| Formula | Symmetry | Case | Theory | Remark | Local Arrhenius slope at 300 °C, as an activation energy, of the net-transport (not tracer) diffusivity of Re in the a direction [eV] | log10 D_Re (cm²/s) at 100 °C, ∥ a, net transport, not tracer | log10 D_Re (cm²/s) at 300 °C, ∥ a, net transport, not tracer | log10 D_Re (cm²/s) at 400 °C, ∥ a, net transport, not tracer | a-axis diffusion prefactor D_0 for net transport of rhenium, not tracer [cm²/s] | Activation volume for net-transport (non-tracer) diffusion of Re along the a axis [atomic volumes] |
|---|---|---|---|---|---|---|---|---|---|---|
| Al6Re | Cmcm | 0.2 at.% excess Al | r²SCAN + transition-state theory with r²SCAN vibrations | this method missed its lab check on diffusion in compounds; a lower path may exist; may not be converged with the cell's size | 4.24 | -59.5 | -39.5 | -34.0 | 0.006 | 0.46 |